1. alpha-calcium zinc phosphate, absolute temperature 600 K: r²SCAN force from third-order IFCs as % of that from second-order IFCs at classical thermal displacements 20, four-phonon scattering as a percentage of all scattering of heat-carrying phonons 31, wave-like tunneling share of κL in percent 43
2. CaP in P-62m, at 600 K: r²SCAN force from third-order IFCs as % of that from second-order IFCs at classical thermal displacements 29, four-phonon scattering as a percentage of all scattering of heat-carrying phonons 12, wave-like tunneling share of κL in percent 10
3. Ba7Ti2Ta4O21 in R-3m, at 600 K: r²SCAN force from third-order IFCs as % of that from second-order IFCs at classical thermal displacements 22, four-phonon scattering as a percentage of all scattering of heat-carrying phonons 13, wave-like tunneling share of κL in percent 36
4. ZrO2 in P42/nmc, at 300 K: r²SCAN force from third-order IFCs as % of that from second-order IFCs at classical thermal displacements 12, four-phonon scattering as a percentage of all scattering of heat-carrying phonons 12, wave-like tunneling share of κL in percent 9